HSE06 with spin-orbit coupling gives CuAu-ordered copper gallium ditelluride an excess of the least direct gap over the band gap by HSE06 with spin-orbit coupling of 0.09 eV and a narrowing of HSE06's band gap by spin-orbit coupling of 0.24 eV.
HSE06 with spin-orbit coupling gives AuCuK₂Cl₆ in I4/mmm an excess of the least direct gap over the band gap by HSE06 with spin-orbit coupling of 0.10 eV and a narrowing of HSE06's band gap by spin-orbit coupling of -0.05 eV.
HSE06 with spin-orbit coupling gives alpha-palladous chloride in Pnnm an excess of the least direct gap over the band gap by HSE06 with spin-orbit coupling of 0.47 eV and a narrowing of HSE06's band gap by spin-orbit coupling of -0.01 eV.
HSE06 with spin-orbit coupling predicts that Sc₂CI₂ in R3̄m has an excess of the least direct gap over the band gap by HSE06 with spin-orbit coupling of 1.50 eV and a narrowing of HSE06's band gap by spin-orbit coupling of 0.36 eV.
HSE06 with spin-orbit coupling gives HgIn2S4 in Fd-3m an excess of the least direct gap over the band gap by HSE06 with spin-orbit coupling of 0.24 eV and a narrowing of HSE06's band gap by spin-orbit coupling of 0.00 eV.
HSE06 with spin-orbit coupling predicts that CsSb (cesium monoantimonide) in P3₁21 has an excess of the least direct gap over the band gap by HSE06 with spin-orbit coupling of 0.13 eV and a narrowing of HSE06's band gap by spin-orbit coupling of 0.14 eV.
HSE06 with spin-orbit coupling predicts that PbSnS2 in Cm has an excess of the least direct gap over the band gap by HSE06 with spin-orbit coupling of 0.03 eV and a narrowing of HSE06's band gap by spin-orbit coupling of 0.32 eV.
HSE06 with spin-orbit coupling gives InPtTiLi in F4̄3m an excess of the least direct gap over the band gap by HSE06 with spin-orbit coupling of 0.48 eV and a narrowing of HSE06's band gap by spin-orbit coupling of -0.01 eV.
HSE06 with spin-orbit coupling predicts that AuCuCs₂Cl₆ in I4/mmm has an excess of the least direct gap over the band gap by HSE06 with spin-orbit coupling of 0.05 eV and a narrowing of HSE06's band gap by spin-orbit coupling of -0.04 eV.
HSE06 with spin-orbit coupling gives PbBeF₄ (lead tetrafluoroberyllate) in P2₁ an excess of the least direct gap over the band gap by HSE06 with spin-orbit coupling of 0.09 eV and a narrowing of HSE06's band gap by spin-orbit coupling of 0.58 eV.
HSE06 with spin-orbit coupling gives PbSe (lead monoselenide) in I4₁/amd an excess of the least direct gap over the band gap by HSE06 with spin-orbit coupling of 0.00 eV and a narrowing of HSE06's band gap by spin-orbit coupling of 0.31 eV.
HSE06 with spin-orbit coupling gives cubic perovskite lead metagermanate an excess of the least direct gap over the band gap by HSE06 with spin-orbit coupling of 2.12 eV and a narrowing of HSE06's band gap by spin-orbit coupling of 0.03 eV.
HSE06 with spin-orbit coupling predicts that BiCaO₂I in I4mm has an excess of the least direct gap over the band gap by HSE06 with spin-orbit coupling of 0.18 eV and a narrowing of HSE06's band gap by spin-orbit coupling of 0.47 eV.
HSE06 with spin-orbit coupling predicts that SnInZnN₃ in Cc has an excess of the least direct gap over the band gap by HSE06 with spin-orbit coupling of 0.00 eV and a narrowing of HSE06's band gap by spin-orbit coupling of 0.00 eV.
HSE06 with spin-orbit coupling predicts that IrCsS₂ in R3̄m has an excess of the least direct gap over the band gap by HSE06 with spin-orbit coupling of 0.19 eV and a narrowing of HSE06's band gap by spin-orbit coupling of -0.02 eV.
HSE06 with spin-orbit coupling predicts that TaTl₃S₄ in P4̄3m has an excess of the least direct gap over the band gap by HSE06 with spin-orbit coupling of 0.15 eV and a narrowing of HSE06's band gap by spin-orbit coupling of 0.41 eV.
HSE06 with spin-orbit coupling predicts that TaCuS₂ in R3m has an excess of the least direct gap over the band gap by HSE06 with spin-orbit coupling of 1.12 eV and a narrowing of HSE06's band gap by spin-orbit coupling of 0.06 eV.
HSE06 with spin-orbit coupling predicts that SnAg₂RaTe₄ in I222 has an excess of the least direct gap over the band gap by HSE06 with spin-orbit coupling of 0.00 eV and a narrowing of HSE06's band gap by spin-orbit coupling of -0.10 eV.
HSE06 with spin-orbit coupling gives Cu2SiTe3 in C2221 an excess of the least direct gap over the band gap by HSE06 with spin-orbit coupling of 0.02 eV and a narrowing of HSE06's band gap by spin-orbit coupling of 0.24 eV.
HSE06 with spin-orbit coupling predicts that ordered CsBa₀.₅Sr₀.₅Bi in P2₁/m has an excess of the least direct gap over the band gap by HSE06 with spin-orbit coupling of 0.02 eV and a narrowing of HSE06's band gap by spin-orbit coupling of 0.38 eV.
HSE06 with spin-orbit coupling predicts that CsAuSb in C2/m has an excess of the least direct gap over the band gap by HSE06 with spin-orbit coupling of 0.00 eV and a narrowing of HSE06's band gap by spin-orbit coupling of 0.04 eV.
HSE06 with spin-orbit coupling predicts that BiK₂Cs in Fm3̄m has an excess of the least direct gap over the band gap by HSE06 with spin-orbit coupling of 0.00 eV and a narrowing of HSE06's band gap by spin-orbit coupling of 0.50 eV.
HSE06 with spin-orbit coupling predicts that BiTeBr in P3m1 has an excess of the least direct gap over the band gap by HSE06 with spin-orbit coupling of 0.03 eV and a narrowing of HSE06's band gap by spin-orbit coupling of 1.09 eV.
HSE06 with spin-orbit coupling predicts that Ti₂BiKO₆ in I4mm has an excess of the least direct gap over the band gap by HSE06 with spin-orbit coupling of 0.08 eV and a narrowing of HSE06's band gap by spin-orbit coupling of 0.37 eV.